formula & space group & functional & result \\
\hline
TaCu & Pm3̄m, no. 221 & vdW-DF3-opt1 & DOS near EF (about ±0.2 eV) 0.492 states/eV per atom; mean Fermi speed 3.843 10⁵ m/s \\
Nb₃Ag & P4/nmm, no. 129 & GGA-PBEsol & atomic volume 17.4 Å3/atom \\
CoNi2Pd2 & I4/mmm & optPBE-vdW & magnetic moment per atom 0.70 Bohr magnetons per atom \\
Ba₂NiAl & R3m, no. 160 & r²SCAN+rVV10 & computed bandgap energy 0.00 eV \\